First-principles data

thallium manganese oxide (Tl2Mn2O7) in Fd-3m, no. 227; r2SCAN+U; modulus of rigidity (G) 89.3 GPa; Young's modulus (Y) 233 GPa; Poisson ratio (ν) 0.30; D_calc 8.58 g/cm3; modulus of hydrostatic compression 196 GPa; elastic anisotropy index Aᵁ 0.03
Li2CdSn in Fm-3m; r²SCAN; unscreened free-carrier plasma energy ħω_p 6.54 eV; lowest plasmon excitation energy 11.04 eV; Q_LSP (−ε′/ε″) at 633 nm 0.35; opaque-surface solar absorptance α_sol 30 %; visible transmittance T_vis at a film thickness of 10 nm 12 %; average interband ε₂ between 800 and 2500 nm 15
C10H10Br2Cu2N2 in P-1, no. 2; r2SCAN+rVV10; electron effective mass 15.00 m₀
Zr2MnZn3 in R-3m; r²SCAN; mean atomic volume 16.7 Å^3/atom
potassium lithium zinc fluoride (K3Li2ZnF8) in C2/m, no. 12; r²SCAN; calculated smallest direct gap 0.52 eV
intermetallic CaYMg14 in P4/mmm, no. 123; r²SCAN; mean atomic volume 24.1 Å^3/atom
gadolinium scandium sulfide (GdScS3) in Pnma, no. 62; r²SCAN; DOS effective mass m_d* of the conduction band 3.7 m₀; effective DOS N_c (T = 300 K) 1.8e+20 per cm³; energy separation to the next conduction band of the same spin 0.00 eV; hole effective mass 0.63 m₀; valence band DOS mass 0.81 m₀; 300 K effective density of valence-band states N_V 1.8e+19 per cm³
intermetallic LaMg4 in I4/m, no. 87; r²SCAN; partial DOS of La 5d states at E_F per eV and La atom 1.33; partial DOS of La 4f states at E_F per eV and La atom 0.077
Cu2Br3Cl in C2/m, no. 12; HSE06; calculated smallest direct gap 2.14 eV
intermetallic YHfRh in C2/m, no. 12; r²SCAN; free-carrier plasma frequency 2.60 eV; Fermi-surface rms average of v_F 3.11 ×10⁵ m/s; ρ_0 × λ 24.3 ×10⁻¹⁶ Ω m²; ħω_p,min 2.03 eV; maximum Drude plasma frequency 3.34 eV; resistivity–mean free path product along the best axis 15.8 ×10⁻¹⁶ Ω m²
CsNa2Be6(BO3)5 in C2; r²SCAN; elastic constant C11 196 GPa; elastic constant C12 44.0 GPa; elastic constant C13 73.3 GPa; elastic constant C22 214 GPa; elastic constant C23 62.5 GPa; elastic constant C33 219 GPa
Dy5Ru19P12 in P-62m; r²SCAN (remark: metallic, and in good metals electrons carry most of the heat); B/G 2.37; longitudinal sound velocity v_L 6.02 km/s; transverse speed of sound 3.13 km/s; average sound speed v_avg 3.50 km/s; T_D 425 K; minimum lattice contribution to the thermal conductivity 1.1 W/m-K
intermetallic SrCa12Mg6 in R-3, no. 148; r²SCAN; abs(C_Q) for Mg 2.01 MHz; highest NQR transition frequency for Mg 0.573 MHz
intermetallic Sc2MnPd in P4/mmm, no. 123; r²SCAN; elastic constant C11 124 GPa; elastic constant C12 64.1 GPa; elastic constant C13 65.6 GPa; elastic constant C33 120 GPa; elastic constant C44 41.6 GPa; elastic constant C66 47.2 GPa
YFeRuB2 in I-4m2; r²SCAN; unscreened free-carrier plasma energy ħω_p 4.11 eV; lowest bare plasma energy over all polarisations 3.99 eV; lowest plasmon excitation energy 17.63 eV; opaque-surface solar absorptance α_sol 46 %; visible transmittance T_vis at a film thickness of 10 nm 26 %; hyperbolic bandwidth 0.00 eV
Cs2ZnPo2 in Ibam; r2SCAN shifted to the HSE06 gap with spin–orbit coupling; calculated E_onset − E_g 0.11 eV; lowest photon energy with direct absorption coefficient α_dir ≥ 10 μm⁻¹ 2.41 eV; optical absorption coefficient for vertical transitions at a wavelength of 589 nm 5.6 per μm; ideal solar cell efficiency for a 0.5 μm thick absorber with direct absorption only 27.7 %